Within HSE, interstitial lithium in rhombohedral Bi2Te3 (remark: a lower state may be missing; this method missed its lab check) is found to have a maximum stable charge state, q_max of 1 e and a lowest stable net charge of 0.00 e.
Nitrogen on the phosphorus site in InAlP2 (P-4m2) was studied in r2SCAN with HSE06 band edges (remark: a charge may not be stable; a further charge may be stable), where its maximum stable charge state, q_max equals 0.00 e and its lowest stable net charge equals -2 e.
Within r2SCAN with HSE06 band edges, interstitial Au in MgZn3Se4 (P-43m) (an ordered alloy) (remark: a lower state may be missing) is found to have a maximum stable charge state, q_max of 1 e and a lowest stable net charge of -1 e.
Vanadium on the carbon site in Si2CN4 (Aea2) was studied in HSE (remark: this method missed its lab check), where its maximum stable charge state, q_max equals 1 e.
Within HSE, interstitial iron in cubic ZnTe (remark: a lower state may be missing; a charge may not be stable; this method missed its lab check) is found to have a maximum stable charge state, q_max of 2 e.
Within DD-RSH-CAM, tungsten on the cadmium site in Mg3CdTe4 (P-43m) (an ordered alloy) is found to have a maximum stable charge state, q_max of 2 e and a lowest stable net charge of -1 e.
Interstitial magnesium in BiSbTe3 (P2/m) (an ordered alloy) was studied in r2SCAN+rVV10 with HSE06 band edges (remark: a further charge may be stable; a lower state may be missing; this method missed its lab check), where its maximum stable charge state, q_max equals 2 e and its lowest stable net charge equals 0.00 e.
Interstitial carbon in zircon (ZrSiO4) was studied in r2SCAN with HSE06 band edges (remark: a lower state may be missing), where its maximum stable charge state, q_max equals 4 e and its lowest stable net charge equals -2 e.
Tantalum on the scandium site in C-type Sc2O3 (on the 24d site with 6 O neighbours at a mean 2.12 Å) was studied in HSE, where its maximum stable charge state, q_max equals 2 e.
Within r2SCAN+rVV10 with HSE06 band edges, interstitial W in Al2SbAs (P-4m2) (an ordered alloy) (remark: a lower state may be missing; a further charge may be stable; a charge may not be stable) is found to have a maximum stable charge state, q_max of 2 e.
Within r2SCAN with HSE06 band edges, Bi on P's site in zinc-blende AlP (F-43m) is found to have a maximum stable charge state, q_max of 1 e and a lowest stable net charge of 0.00 e.
Within DD-RSH-CAM, potassium on the zirconium site in HfZrO4 (P2_1) (an ordered alloy) (remark: a further charge may be stable) is found to have a maximum stable charge state, q_max of 1 e and a lowest stable net charge of -3 e.
Within HSE, Ce on Al's site in YAl3N4 (Cm) (an ordered alloy, on the 2a site with 4 N neighbours at a mean 1.96 Å) (remark: not checked against measurements) is found to have a maximum stable charge state, q_max of 1 e.
Rh on Cd's site in wurtzite CdSe (P63mc) was studied in HSE, where its maximum stable charge state, q_max equals 1 e and its lowest stable net charge equals 0.00 e.
Within DD-RSH-CAM, iridium on the germanium site in rutile GeO2 (remark: a charge may not be stable) is found to have a maximum stable charge state, q_max of 3 e.
Within HSE, chlorine on the tellurium site in zinc-blende CdTe (remark: this method missed its lab check) is found to have a maximum stable charge state, q_max of 1 e and a lowest stable net charge of 0.00 e.
Interstitial K in GaAlSb2 (P-4m2) (an ordered alloy) was studied in DD-RSH-CAM (remark: a lower state may be missing; this method missed its lab check), where its maximum stable charge state, q_max equals 1 e and its lowest stable net charge equals 0.00 e.
Iron on the aluminum site in YAG (Y3Al5O12) (Ia-3d) (on the 24d site with 4 O neighbours at a mean 1.77 Å) was studied in r2SCAN with HSE06 band edges (remark: the carriers may be the host's own; a charge may not be stable; this method missed its lab check), where its maximum stable charge state, q_max equals 3 e.
Within dielectric-dependent range-separated hybrid r2SCAN, substitutional defect (CH3)_Te in an unsupported 2H-MoTe2 monolayer is found to have a highest thermodynamically stable charge state of 1 e and a lower end of the range of stable charges of -1 e.
Silver on the bismuth site in rhombohedral Bi2Se3 (R-3m) was studied in DD-RSH-CAM (remark: a further charge may be stable; this method missed its lab check), where its maximum stable charge state, q_max equals 0.00 e and its lowest stable net charge equals -2 e.
Within HSE, interstitial Ti in Dy2O3 (Ia-3) (remark: a lower state may be missing; this method missed its lab check) is found to have a maximum stable charge state, q_max of 4 e.
Within r2SCAN with HSE06 band edges, tin on the zinc site in Zn4SeS3 (P-43m) (an ordered alloy) is found to have a maximum stable charge state, q_max of 2 e and a lowest stable net charge of 0.00 e.